{"formula": "CrNiRu₃", "sg": "P2₁/m", "xc": "r²SCAN", "site-resolved magnetic moment (Cr) [μB]": 2.15, "site-resolved magnetic moment (Ni) [μB]": -0.32}
{"formula": "Sr2NpO4", "sg": "Pbam", "xc": "r2SCAN+U", "site-resolved magnetic moment (Np) [μB]": 2.58}
{"formula": "YZr₂Zn₉", "sg": "R3̄m", "xc": "r²SCAN", "site-resolved magnetic moment (Y) [μB]": 0.09, "site-resolved magnetic moment (Zr) [μB]": 0.60}
{"formula": "Na₂BaVSe₄", "sg": "I4̄2m", "xc": "r2SCAN+rVV10", "site-resolved magnetic moment (V) [μB]": 0.99, "site-resolved magnetic moment (Se) [μB]": -0.03}
{"formula": "FeAu₄", "sg": "I4/mmm", "xc": "r²SCAN", "site-resolved magnetic moment (Fe) [μB]": 3.28}
{"formula": "Fe2Co8Rh", "sg": "C2/m", "xc": "r²SCAN", "site-resolved magnetic moment (Fe) [μB]": 2.92, "site-resolved magnetic moment (Rh) [μB]": 0.87}
{"formula": "Y₂NpPuO₈", "sg": "P1̄", "xc": "r2SCAN+U", "site-resolved magnetic moment (Np) [μB]": 1.83, "site-resolved magnetic moment (Pu) [μB]": 2.92}
{"formula": "SnWF6", "sg": "C2/c", "xc": "r2SCAN+U", "site-resolved magnetic moment (W) [μB]": 0.91}